compound; symmetry; functional; calculated electronic band gap [eV]
monoclinic Na₂CdSiS₃Te; Cm, #8; DFT (LDA); 1.08